First-principles data

1. orthorhombic Ti2CuB2 (Cmmm): PBEsol (remark: without LO-TO splitting) ω_max(Γ) 859 cm⁻¹
2. orthorhombic ordered Mg0.2Zn0.8Se0.2Te0.8 (Imm2), +2.4% uniaxial strain along [001], other dimensions held: r2SCAN (remark: without LO-TO splitting) ω_max(Γ) 297 cm⁻¹